First-principles data

Compound & Space group & System & Functional & Electron effective mass [m0] \\
\hline
AlGa$_{3}$O$_{6}$ & No. 8 & strained +2.25% in shear between [100] and [010] & PBE+D3 & 0.27 \\